| formula | system | theory | length of the newly formed H-Sb bond in the product [Å] | length of the newly formed S-Sb bond in the product [Å] |
|---|---|---|---|---|
| otherwise unpassivated GaSb(110) surface | reaction SH* → S* + H* (decomposition of an adsorbed fragment; the group's H moves to a surface Sb atom that is three or more bonds from its site, and its S atom bonds to a surface Sb atom that is bonded to its site) at two bonded surface atoms (Ga-SH and Sb-H), periodic surface cell, 1.58 nm² | r2SCAN+rVV10 | 1.70 | 2.47 |